In experiments on CuAlSnS4 (α, cubic), the density is 4.171 g/cm³ (calculated from X-ray cell). We ran r²SCAN on the copper aluminum tin sulfide CuAlSnS4 (space group No. 91) and found that its crystallographic density Dx is 4.23 g/cc, its decomposition energy ΔEd (compound minus competing phases) is -8 meV per atom and its cohesive energy is 3.98 eV per atom.

We ran r²SCAN on tetragonal LaVO4 and found that its crystallographic density Dx is 4.62 g/cc, its decomposition energy ΔEd (compound minus competing phases) is -172 meV per atom and its cohesive energy is 6.61 eV per atom.

We ran r²SCAN on the zinc cobalt oxide Zn2Co3O8 (space group No. 12) and found that its crystallographic density Dx is 5.72 g/cc, its decomposition energy ΔEd (compound minus competing phases) is 83 meV per atom, its cohesive energy is 4.32 eV per atom and its N(EF) is 0.19 per eV per atom.

We ran r²SCAN on spinel Cu2GeO4 and found that its crystallographic density Dx is 5.79 g/cc, its decomposition energy ΔEd (compound minus competing phases) is 42 meV per atom and its cohesive energy is 4.47 eV per atom.